Computed values

Compound; Symmetry; Case; Functional; Remark; Result
amorphous In-Ga-Zn oxide (In:Ga:Zn = 4:2:3); -; "O atom (of a hydroxyl; neighbours Ga at 2.11 Å (which has 6 O), In at 2.18 Å (6 O), In at 2.51 Å (6 O); H at 1.008 Å; 1.01 Å from the defect) at interstitial H (charge +1; as a hydroxyl; nearest metals Ga at 2.5 Å, In at 2.5 Å, In at 2.6 Å, Ga at 2.7 Å and In at 2.8 Å)"; LAK ΔSCF on r²SCAN geometries; "a learned potential made the glass; without the cell's charged background, about 0.2 eV higher per unit of positive charge"; O 1s binding energy relative to the average for oxygen in the defect-free film 1.07 eV
gas-phase reaction TiCp2Cl2 → TiCpCl2 + Cp; -; -; PBE0-D3(BJ); -; "min. d(Ti-C) to the dissociating ligand, reactant structure 2.354 angstrom; longest titanium-carbon distance to the departing ligand in the reactant 2.403 angstrom; total WMBO to the leaving ligand 1.38; net Bader charge on the leaving group in the reactant -0.31 e; ΔE_elec for dissociation into unrelaxed fragments 361 kJ/mol"
gaseous Htfac; -; name: trifluoroacetylacetone (enol); ωB97X-D3(BJ); -; "d(C-F) 1.343 angstrom; shortest bond distance r(C–C) 1.358 angstrom; d_max(C–C bond) 1.526 angstrom; minimum C-O bond length 1.237 angstrom; longest C–O bond distance 1.319 angstrom; d(O-H) 1.006 angstrom"
amorphous phase of In-Ga-Zn-O with 1:3:6 cation stoichiometry; -; "O atom (bonded to 1 In, 1 Ga and 2 Zn; 3.47 Å from the defect) at an O vacancy (charge 0; the missing O was bonded to 2 In, 1 Ga and 1 Zn; nearest metals Zn at 1.8 Å, In at 1.8 Å, Ga at 2.3 Å, In at 2.6 Å and Zn at 3.3 Å)"; r2SCAN meta-GGA; "such values missed their lab check; a learned potential made the glass; it may ionize in a larger cell"; "¹⁷O quadrupolar coupling constant C_Q -2.39 MHz; quadrupole asymmetry parameter η 0.59"
an isolated pair of neutral C and Ar atoms; -; lowest electronic state found, relative to the separate atoms; scalar-relativistic LDA; not checked against measurements; "interaction energy ΔE_int at 0.8 Å 72.00 eV; interaction energy ΔE_int at 0.9 Å 42.30 eV; interaction energy ΔE_int at 1 Å 24.76 eV; interaction energy ΔE_int at 1.1 Å 14.52 eV; interaction energy ΔE_int at 1.2 Å 8.547 eV; interaction energy ΔE_int at 1.3 Å 5.040 eV"
decomposition of adsorbed SiCl3CH2CHCH2 to adsorbed CH2CHCH2 and adsorbed SiCl3 on Co/Si-terminated CoSi2(110); -; -; harmonic transition-state theory on optB88-vdW//rev-vdW-DF2; "the same calculation in rev-vdW-DF2 missed its lab check on barriers; only an estimate, as no saddle converged"; "base-10 logarithm of the forward reaction rate constant in s⁻¹ at 200 °C 0.5; base-10 logarithm of the forward reaction rate constant in s⁻¹ at 300 °C 2.6; base-10 logarithm of the forward reaction rate constant in s⁻¹ at 400 °C 4.1; 300 °C reverse rate constant per site at unit coverages, log10(k/s⁻¹) 0.0; log10 of the reaction probability per incident gas molecule at 300 °C -4.2"
anatase-type TiO2 with 2 substitutional N and 1 vacancy, all on the O sublattice, per 8-formula-unit cell; -; lowest-energy configuration found, relaxed to zero stress, space group C2/m, parent anatase axes with a ≤ b; DFT-LDA; the same calculation in r2SCAN+rVV10 missed its lab check; "soft TO mode frequency for E ∥ a 283 cm⁻¹; b-axis soft-mode frequency 53 cm⁻¹; polar soft-mode frequency ω_SM along c 348 cm⁻¹; relative contribution of the soft mode to the lattice dielectric constant along a 0.42; soft-mode fraction of the ionic dielectric constant along b 0.19; soft-mode fraction of the ionic dielectric tensor component ε_ion,cc 0.23"
As on Ga's site near the interface of Al2O3 on As-terminated In0.5Ga0.5As(001); -; 2.2 Å into the In0.5Ga0.5As from interface 2, the lower As-terminated (001) face of In0.5Ga0.5As against Al2O3, at a site bonded to 4 As; HSE06 hybrid DFT; "one site in one model; shallow levels aren't counted; includes a wider rearrangement of the stack"; "thermodynamically stable charge state for E_F at the In0.5Ga0.5As valence band maximum 2 e; stable charge state at the CBM of In0.5Ga0.5As 0.00 e"
aluminum arsenide (AlAs); -; point defect Se_As; r²SCAN with HSE06 band edges + a hydrogenic model with r²SCAN's band mass; this method missed its lab check; "(+/0) level relative to the valence band maximum 2.05 eV; donor ionization energy (+/0) 0.04 eV"
AlH3(N(CH3)3) adsorbed on Mo(110) precovered with 10.7 F per nm²; -; surface cell area 1.12 nm²; optB88-vdW//rev-vdW-DF2; "the same calculation in rev-vdW-DF2 missed its lab check on clean surfaces; the layer rearranges into a higher form than its reference, and a lower one may exist; an adsorbed state may be short-lived; it may split as it lands; the layer has a lower arrangement that the search missed"; "energy of adsorption (negative = exothermic) -3.13 eV; change in E_ads with respect to the pristine surface (positive = less strongly bound) 0.29 eV"
hydroxylated monoclinic HfO2(001), with 7.6 bridging OH per nm²; -; reaction O-H* + Hf(NEtMe)4 → O-Hf(NEtMe)3* + HNEtMe (first ligand exchange), 1.06 nm² cell; r²SCAN+rVV10; "this method missed its lab check on barriers; no saddle was found; the barrier from the intact adsorbed state is unknown"; "activation energy from the start of the reaction path 0.00 eV; overall barrier height, largest energy difference between any state and a later, higher one, counting desorption 0.76 eV"
WCl5 on AlN(0001), top Al atoms three-quarters NH2-terminated and one-quarter NH3-terminated; -; molecular adsorption, coverage 1.00 nm⁻²; r²SCAN+rVV10; "the slab has an unscreened polarization field; a bond of the surface opens"; "shortest W-N bond length between adsorbate and surface 2.02 angstrom; shortest N-H···Cl hydrogen bond length, from surface H to acceptor Cl 2.26 angstrom; largest-magnitude change in W-Cl bond length on adsorption (signed) 0.177 angstrom"
AlCl3 adsorbed on fluorinated wurtzite ZnO(0001), with 5.6 bridging F per nm²; -; molecular adsorption, coverage 0.92 nm⁻²; HSE06-D3//r²SCAN+rVV10; "not checked against measurements; partly dissociated, with a bond stretched by over 18%; the slab has an unscreened polarization field; at best metastable, as a reacted form is lower in r2SCAN+rVV10; a bond of the surface opens"; E(adsorbate/surface) − E(surface) − ½E(Al2Cl6) -3.08 eV
HfZrO4; Pc; Si on Hf's site next to interstitial O, an ordered alloy, in its lowest form at each charge; DD-r²SCAN; not checked against measurements; "relaxation volume at charge -2, Fermi level at the top of the valence band 7.3 Å^3; relaxation volume in charge state -2 with the Fermi level at the conduction band minimum 3.0 Å^3; linear strain dependence of the formation energy under in-plane biaxial tension on (001), defect charge -2, Fermi level pinned at the valence band edge 25 meV/%; dE_f/dε (uniaxial stress ∥ [100], tensile ε > 0, q = -2, E_F = E_VBM) 17 meV/%"
gallium nitride (GaN); -; point defect Al_Ga, neutral charge state; PBEsol (partly with r²SCAN force constants) + T-matrix; not checked against measurements; resonance frequency for phonon scattering 7.3 THz
alpha-quartz SiO2; P3221; C on Si's site next to interstitial O, charge +1, spin 1/2, about C1 symmetry, nucleus: O with 1 O at 1.33 Å and 1 Si at 1.71 Å, 1.33 Å from the atom with the most spin; r²SCAN on HSE06 geometries; -; "¹⁷O quadrupole coupling constant -12.7 MHz; spin density integrated over the atom's Voronoi cell 0.267 electrons"